Simulation summary

We ran rev-vdW-DF2 on Rh(CH3NC(CH3)NCH2)(CO)2 adsorbed on Rh(111) (remark: a bond is so stretched that an adsorbate may be little more than its pieces; a ligand is bound by another atom than usual) and found that its shortest bond from adsorbate Rh to surface Rh is 2.57 Å, its d_min(N–Rh), adsorbate N to surface Rh is 2.10 Å, its d_min(C–Rh), adsorbate C to surface Rh is 1.98 Å, its length of the longest Rh-C bond within the adsorbed species is 2.09 Å, its length of the longest C-N bond within the adsorbed species is 1.47 Å and its internal C-C bond length of the adsorbate is 1.50 Å.